DFT results

[PBEsol ΔSCF on r2SCAN+rVV10 geometries] α-cristobalite SiO2(101) surface with 4.9 single silanol groups per nm², C atom (in a molecule with no bond to the surface; bonded to H and 2 C) of intact adsorbed hexafluoroacetylacetone (enol), surface coverage 0.61 nm⁻² (remark: not checked against measurements): C 1s core-level shift (CLS) referenced to C bonded to H and 2 C atoms in gas-phase hexafluoroacetylacetone (Hhfac) = -0.07 eV
[r2SCAN ΔSCF on r2SCAN+rVV10 geometries] Ru(0001), with a quarter layer of O in hcp hollows (2×2), C atom (bonded to 3 H and C; one of 2 alike) of intact adsorbed tricarbonyl(2,3-dimethylbutadiene)ruthenium, coverage 0.99 per nm² (remark: not checked against measurements; at best metastable, as a reacted form is lower; the hole is probably overscreened in this small cell): core-level C 1s binding-energy shift (relative to C bonded to 3 H and C in gaseous Ru(dmbd)(CO)3, after adding the adsorbate-free surface's work function) = -0.79 eV, final-state (screening) part of the C 1s shift (relative to C bonded to 3 H and C in gaseous Ru(dmbd)(CO)3, after adding the adsorbate-free surface's work function) = -1.42 eV